Simulation summary

According to hybrid DFT (HSE06), interstitial Hf (Hf_i) in monoclinic HfO2 (overall spin moment 0 μB when the defect charge is 0, 1 μB when it is -1) (remark: from an extrapolated curve; such barriers missed their lab check, and real ones can be far lower) has a Marcus electron-capture barrier, q = 0 of 0.02 eV.